Computed values

corundum-type Mg4Ta2O9 / HSE06 / calculated minimum direct band gap 5.97 eV